PBE0-D3(BJ) run on gaseous NbCl5 finished: shortest Nb-Cl distance (centre to ligand) = 2.262 Å, longest Nb-Cl distance (centre to ligand) = 2.313 Å, intrinsic atomic orbital charge on the central Nb = 1.28 e, Bader charge on the central Nb = 2.43 e
PBE0-D3(BJ) run on gaseous NbCl5(OH2) finished: shortest Nb-Cl distance (centre to ligand) = 2.246 Å, longest Nb-Cl distance (centre to ligand) = 2.338 Å, Nb-O distance (centre to ligand) = 2.328 Å, intrinsic atomic orbital charge on the central Nb = 1.31 e, Bader charge on the central Nb = 2.51 e
PBE0-D3(BJ) run on gaseous NbCl5(NMe3) finished: shortest Nb-Cl distance (centre to ligand) = 2.264 Å, longest Nb-Cl distance (centre to ligand) = 2.322 Å, Nb-N distance (centre to ligand) = 2.528 Å, intrinsic atomic orbital charge on the central Nb = 1.31 e, Bader charge on the central Nb = 2.49 e
ωB97X-D3(BJ) run on gaseous NbCl4(SMe)⁺, doublet, cation of: tetrachloro(methanethiolato)niobium finished: shortest Nb-Cl distance (center to ligand) = 2.213 Å, longest Nb-Cl distance (center to ligand) = 2.224 Å, Nb-S distance = 2.667 Å, smallest Cl-Nb-Cl angle = 98 degrees, largest Cl-Nb-Cl angle = 119 degrees, smallest Cl-Nb-S angle = 81 degrees
PBE0-D3(BJ) run on gaseous NbCl4(NiPr2) finished: shortest Nb-Cl distance (centre to ligand) = 2.280 Å, longest Nb-Cl distance (centre to ligand) = 2.361 Å, Nb-N distance (centre to ligand) = 1.886 Å, intrinsic atomic orbital charge on the central Nb = 1.32 e, Bader charge on the central Nb = 2.43 e
PBE0-D3(BJ) run on gaseous NbCl4(OH) finished: shortest Nb-Cl distance (centre to ligand) = 2.272 Å, longest Nb-Cl distance (centre to ligand) = 2.342 Å, Nb-O distance (centre to ligand) = 1.861 Å, intrinsic atomic orbital charge on the central Nb = 1.44 e, Bader charge on the central Nb = 2.56 e
ωB97X-D3(BJ) run on gaseous NbCl5⁻, doublet, anion of: niobium pentachloride finished: shortest Nb-Cl distance (center to ligand) = 2.311 Å, longest Nb-Cl distance (center to ligand) = 2.399 Å, smallest Cl-Nb-Cl angle = 90 degrees, largest Cl-Nb-Cl angle = 180 degrees
ωB97X-D3(BJ) run on gaseous NbCl4(NCO)⁺, doublet, cation of: tetrachloro(isocyanato)niobium finished: shortest Nb-Cl distance (center to ligand) = 2.215 Å, longest Nb-Cl distance (center to ligand) = 2.409 Å, Nb-N distance = 1.855 Å, smallest Cl-Nb-Cl angle = 63 degrees, largest Cl-Nb-Cl angle = 142 degrees, smallest Cl-Nb-N angle = 105 degrees